{"formula": "O14 Rh1 Si2 Sr8", "sg": "C2, No. 5", "xc": "DFT-r2SCAN", "high-frequency edge of the phonon DOS [cm^-1]": 975, "frequency of the uppermost LO branch as q → 0 [cm^-1]": 968, "DOS-weighted average phonon frequency ω_av [cm^-1]": 330, "Debye characteristic temperature from the first moment of the phonon spectrum [K]": 633, "max. phononic bandgap width [cm^-1]": 186, "zero-point vibrational energy (ZPVE) [meV/atom]": 61.3}
{"formula": "Ca2 O10 Si2 Ti1 Zr1", "sg": "P-1, No. 2", "case": "calculated at 300 K", "xc": "DFT-r2SCAN", "phonon thermal conductivity (κ_ph) [W/(m K)]": 3.3, "lattice contribution to thermal conductivity in the isotopically pure limit [W/(m K)]": 3.3, "κ_L at 100 nm grain size [W/(m K)]": 2.7, "lattice thermal diffusivity [mm²/s]": 1.4, "ρc_v [MJ/(m³ K)]": 2.42, "heat-capacity-weighted anharmonic linewidth-to-frequency ratio in percent": 3.2}